First-principles data

Formula	System	Theory	Remark	φBn at the interface where P points from the electrode into the film [eV]	n-type Schottky barrier with polarisation pointing towards the interface [eV]	Schottky barrier for holes ΦBp (P away from the contact) [eV]	EF − EV at the interface that the polarisation points towards [eV]
tetragonal PbZr₀.₅Ti₀.₅O₃(001) thin film (space group P4mm) with palladium (001) top and bottom electrodes shorted together	d = 17 cation planes, PbO termination, ordered cation distribution, fcc Pd strained onto the film lattice, single-domain state	HSE06 band edges on the r2SCAN+rVV10 line-up	this method missed its lab check; an interface reacted	2.05	2.29	1.48	1.23
a shorted capacitor of polar (Pca21) Hf0.5Zr0.5O2 (001) between Ta-ended TaN(111) electrodes	8 cation planes thick, ordered alloy, rock-salt TaN strained to fit the film, abrupt single-domain model, polarization counted from cubic fluorite, with 1/2 F added for each outermost cation at its top interface, polarized away from the top interface	LDA on r2SCAN+rVV10 geometries	the same calculation in HSE06 missed its lab check; an electrode reconstructed	1.09	1.50	2.91	2.50
a shorted capacitor of polar (Pca21) Hf0.5Zr0.5O2 (001) between O-ended IrO2(100) electrodes	8 cation planes thick, ordered alloy, rutile IrO2 strained to fit the film, abrupt single-domain model, polarization counted from cubic fluorite, with 1/2 O removed and 1/2 F added for each outermost cation at its top interface, polarized away from the top interface	LDA on r2SCAN+rVV10 geometries	the same calculation in HSE06 missed its lab check	2.31	1.19	1.66	2.78
thin-film GaN(0001) capacitor (wurtzite phase, VO₂-terminated SrVO₃(001) electrodes, short-circuited)	film thickness 8 cation planes, cubic perovskite SrVO₃ electrodes strained to the film, sharp interfaces, single domain	RPBE on r2SCAN+rVV10 geometries	the same calculation in HSE06 missed its lab check; an electrode reconstructed; sensitive to spin; a band edge is near the Fermi level in r2SCAN+rVV10, so carriers may spill into the film; in GaN, electron barriers came out too high and hole barriers too low	1.28	-0.21	0.74	2.24
zero-bias MIM junction of FE ZrO₂(111) (Pca2_1) with Ru(0001) on both sides	8 cation monolayers, misfit taken up by straining the hcp Ru, atomically abrupt interfaces, no domain walls, polarization referred to the cubic fluorite structure	RPBE on r2SCAN+rVV10 geometries	the same calculation in HSE06 missed its lab check	1.44	1.67	2.48	2.25
short-circuited capacitor of tetragonal P4mm KNbO₃(001) with Ir-terminated IrAl(001) electrodes	16 cation planes thick, ending in NbO2 below and KO above, CsCl-type IrAl strained to fit the film, abrupt single-domain model, polarized toward the top interface, reached by spontaneous reversal from the opposite polarity	spin-polarized r2SCAN+rVV10 on geometries relaxed without spin	the same calculation in HSE06 missed its lab check; the electrode is strained by up to 6.1%; sensitive to the k-mesh; carriers spilled into the film in r2SCAN+rVV10, so barriers and fields reflect a pinned band edge, not the interface	0.12	-0.28	1.86	2.26
(001)-oriented ferroelectric PbZr₀.₅Ti₀.₅O₃ film (P4mm) sandwiched between short-circuited VN(001) electrodes	17 cation planes thick, ending in (Zr,Ti)O2, ordered alloy, rock-salt VN strained to fit the film, abrupt single-domain model	RPBE on r2SCAN+rVV10 geometries	the same calculation in HSE06 missed its lab check; sensitive to spin; carriers spilled into the film in r2SCAN+rVV10, so barriers and fields reflect a pinned band edge, not the interface	0.42	-0.29	2.07	2.79
shorted wurtzite-Al₀.₆₇Sc₀.₃₃N (0001) capacitor with W(110) as the lower and Al(111) as the upper electrode	8 cation planes thick, ordered alloy with zigzag chains of the rarer cation, bcc W and fcc Al strained to fit the film, abrupt single-domain model, polarized toward the top interface	PBEsol with a finer k-mesh on r2SCAN+rVV10 geometries	the same calculation in HSE06 missed its lab check	0.68	0.85	2.12	1.96
a shorted capacitor of wurtzite Al0.86Sc0.14N (0001) between Ta-ended TaN(111) electrodes	8 cation planes thick, ordered alloy with zigzag chains of the rarer cation, rock-salt TaN strained to fit the film, abrupt single-domain model	RPBE on r2SCAN+rVV10 geometries	the same calculation in HSE06 missed its lab check; an electrode reconstructed	1.59	1.77	1.91	1.73
wurtzite Al₀.₆₇Sc₀.₃₃N(0001) thin-film capacitor with its top and bottom Pt(111) electrodes shorted together	8 cation planes, ordered alloy with zigzag chains of the minority cation, fcc Pt strained to the film, abrupt single-domain model, first metal plane of the top electrode replaced by Ti, polarization pointing toward the top interface	r2SCAN+rVV10	the same calculation in HSE06 missed its lab check; an electrode reconstructed	1.71	0.85	1.38	2.23
zero-bias MIM junction of FE ZrO₂(001) (Pca2_1) with W(110) on both sides	8 cation planes thick, bcc W strained to fit the film, abrupt single-domain model, polarization counted from cubic fluorite, with 1/2 O added for each outermost cation at its top interface, polarized away from the top interface	PBEsol with a finer k-mesh on r2SCAN+rVV10 geometries	the same calculation in HSE06 missed its lab check	1.26	1.64	2.58	2.20
a shorted capacitor of wurtzite AlN (0001) between Ru(0001) electrodes	8 cation planes thick, hcp Ru strained to fit the film, abrupt single-domain model, with 1/3 N removed for each outermost cation at its top interface, polarized toward the top interface	PBEsol with a finer k-mesh on r2SCAN+rVV10 geometries	the same calculation in HSE06 missed its lab check; a band edge may be pinned at the Fermi level	2.45	0.19	1.69	3.95